First-principles data

Ca2PdPt2 [C2/c] was studied in r2SCAN meta-GGA, where its small-sphere absorption in water over the 400–700 nm range equals 19 μm²/μm³ and its small-sphere absorption in water over the 700–1350 nm range equals 6.7 μm²/μm³. Within r2SCAN+U, NbTiF6 [I4/mmm, #139] is found to have an effective density of states at the valence band edge at 300 K of 1.1e+21 cm^-3 and an energy separation to the next valence band of the same spin of 0.00 eV. Tl3(SeO4)2 [R-3m] was studied in r2SCAN+rVV10, where its O 2p orbital occupancy per atom equals 4.8 and its normalized first moment of the occupied O 2p projected density of states about EF equals -3.74 eV. AuPtMgLa [R3m, #160] was studied in r2SCAN meta-GGA, where its small-sphere absorption in water over the 400–700 nm range equals 21 μm²/μm³ and its small-sphere absorption in water over the 700–1350 nm range equals 6.3 μm²/μm³. Within r2SCAN+rVV10, K4Br3Cl [Pm-3m] is found to have an electron effective mass for density of states calculations of 0.40 m0, a Nc at 300 K of 6.3e+18 cm^-3, an energy separation to the next conduction band of 1.10 eV, a hole mass of 3.1 m0, a density of states effective mass of holes of 5.7 m0 and an effective density of states at the valence band edge at 300 K of 3.4e+20 cm^-3. Pa9O2N14 [P-3] was studied in r2SCAN meta-GGA, where its plasma frequency equals 1.17 eV, its Fermi velocity vF (rms) equals 1.18 ×10⁵ m/s, its ρ0 × λ equals 46.7 ×10⁻¹⁶ Ω m², its minimum plasma frequency equals 1.13 eV, its highest plasma frequency ωp in any direction equals 1.25 eV and its product of bulk resistivity and mean free path (ρ0λ) along the optimal axis equals 36.5 ×10⁻¹⁶ Ω m². Within r2SCAN meta-GGA, Pd9ScLa2 [P4/mmm, #123] is found to have a width of the energy range where the principal components of Re ε differ in sign of 0.00 eV and an average interband ε₂ between 800 and 2500 nm of 3.8. TaCoSr3O7 [Aea2, #41] was studied in HSE06 hybrid DFT, where its computed smallest valence-to-conduction band separation at the same k-point equals 2.94 eV and its computed band gap including spin-orbit coupling equals 2.43 eV.